Task: estimate the r2SCAN on HSE06 geometries result for B on Si's site in HfSiO4 in I41/amd (charge +1, spin 1, about C2v symmetry, nucleus: B with 4 O at 1.41 to 1.55 Å, part of the defect, 1.55 Å from the atom with the most spin) (remark: a lower, rearranged state exists; in a test radical the isotropic part was over 25% off the all-electron value).
Answer: isotropic ¹¹B hyperfine coupling a -20.0 MHz and axial ¹¹B hyperfine coupling b (A∥ = a + 2b) -0.94 MHz

Task: estimate the scalar-relativistic r2SCAN result for an isolated pair of neutral F and Co atoms (lowest electronic state found, spin-unrestricted).
Answer: net number of unpaired spins (1.5 Å apart) 2

Q: What does ωB97M-V/SMD//B3LYP-D4 with 12 explicit outer waters give for the aqueous half-reaction [Te(OH)6] + 2 e⁻ ⇌ [TeO2(OH)2]²⁻ + 2 H2O (remark: the method's mean absolute error on like measurements is 0.19 V)?
A: The standard reduction potential vs SHE is 0.37 V.

Task: estimate the r2SCAN-D4//ωB97X-D3(BJ) result for the gas-phase dissociation AlMe2(NEt2) → AlMe(NEt2) + CH3 (remark: not checked against measurements).
Answer: bond dissociation energy at 0 K 3.28 eV